- Hf₂TaS₄Se₂ (space group P-3m1), point defect Sb_S (site 2 of 2), 1 in 16: TM (remark: doubtful: it includes the strain energy of another functional's geometry) substitution energy 3.06 eV